Compound, Symmetry, Method, Effective mass of electrons [m0]
Mo1 Se4 W1, P-3m1, GGA-PBEsol, 0.56